DFT results

| crystal | case | theory | remark | result |
|---|---|---|---|---|
| bare Cu(100) | Sn atom (in C6H18N3Sn; bonded to 3 N, and to 2 Cu of the surface) of reacted Sn(NMe2)4 (split into C6H18N3Sn (on Cu) and C2H6N (on Cu)), coverage 0.99 per nm² | r2SCAN ΔSCF on r2SCAN+rVV10 geometries | its lab check passed, but had no case like this; its calibration, in a metal, may not carry over; other products may be lower | core-level Sn 3d5/2 binding energy (from the Fermi level, calibrated to one measured line) 485.44 eV |
| HfO<sub>2</sub>(-111) (monoclinic, clean surface) | Sn atom (in C6H18N3Sn; bonded to 3 N, and to 2 O of the surface) of the adsorbed product of the step Sn(NMe2)4 → Sn(NMe2)3* + NMe2*, θ = 0.76 nm⁻² | HSE06 ΔSCF on r2SCAN+rVV10 geometries | its lab check passed, but had no case like this; its calibration, in a metal, may not carry over; the product may have lower forms | core-level Sn 3d5/2 binding energy (from the vacuum level of the adsorbate-free surface, calibrated to one measured line) 492.25 eV |
| Si(100)-(2×1) with one OH and one H coadsorbed on each dimer in a non-alternating arrangement along the row | Sn atom (bonded to 4 Cl, and to O of the surface) of intact adsorbed SnCl4, θ = 0.85 nm⁻² | HSE06 ΔSCF on r2SCAN+rVV10 geometries | its lab check passed, but had no case like this; the surface is metastable, as it has a lower form; its calibration, in a metal, may not carry over; at best metastable, as a reacted form is lower; less sure, as electrons probably drifted into a level that the hole pulls down | core-level Sn 3d5/2 binding energy (from the vacuum level of the adsorbate-free surface, calibrated to one measured line) 492.28 eV |
| α-cristobalite SiO2(101) with 4.9 single silanols per nm² | Sn atom (in C5H15N2O3Sn; bonded to O and 2 N, and to O of the surface) of the adsorbed product of the step O-SnMe(NMe2)2* + O3 → O-Sn(NMe2)2(OOOMe)* (earlier: SnMe(NMe2)3 binds at O-H and loses NMe2 as HNMe2), coverage 0.61 per nm² | r2SCAN ΔSCF on r2SCAN+rVV10 geometries | its lab check passed, but had no case like this; its calibration, in a metal, may not carry over; the product may have lower forms | core-level Sn 3d5/2 binding energy (from the vacuum level of the adsorbate-free surface, calibrated to one measured line) 493.02 eV |